DFT results

Formula, Space group, System, Functional, Remark, Result
Pb3SSe2, P-3m1, -, PBEsol, -, shear modulus (Hill average) 31.18 GPa; Young's modulus (Hill average) 78.88 GPa; elastic constant C11 95.74 GPa; elastic constant C12 28.53 GPa; elastic constant C13 43.71 GPa; elastic constant C33 79.91 GPa
B8N3As4Sb, P3m1, -, MACE-MPA-0 (machine-learned potential), -, energy of formation 0.26 eV/atom
OsTlBr6, R-3m, uniaxial strain ε = +1.5% along [11-20], r²SCAN, -, lattice constant c 8.499 Å; density 5.608 g/cm³; mean distance to the nearest neighbour 2.589 Å; shortest distance from Br to its first shell of neighbours 2.466 Å; longest distance from Br to its first shell of neighbours 2.468 Å
MnAl2SnO6, R3, -, PBEsol, -, energy of formation -2.27 eV/atom
ordered Hf0.75Zr0.25O2, P-4m2, "(001) biaxial strain, ε = -2%", HSE06@PBE, -, computed smallest direct gap 6.510 eV
Pb4Zn2N2AsP, Pm, -, PBEsol+D3(BJ), doubtful: it includes the strain energy of another functional's geometry, energy of formation 0.25 eV/atom
Ag8CuSn3, P3m1, at 1 GPa, OFR2, -, computed band gap 0.00 eV
NdAlSi2, P-3m1, -, HISS, -, computed band gap 0.00 eV
Sc2NbB6, P6/mmm, -, r²SCAN, -, density of states within about 0.2 eV of the Fermi level 0.175 states/eV per atom
Pb6SiGeO2, P4/mmm, -, BEEF-vdW, -, volume 25.9 Å³/atom
C4H9NSe3, P212121, -, rVV10, -, mean electron mass 1.78 m_e
RhAgIr6, P4/mmm, -, r2SCAN-L, -, density of states within about 0.2 eV of the Fermi level 1.343 states/eV per atom